At the HSE06@PBE level, a sheet of InS (indium(II) sulfide) in P63/mmc, No. 194 (2 monolayers) shows an electron affinity (EA) of 4.42 eV.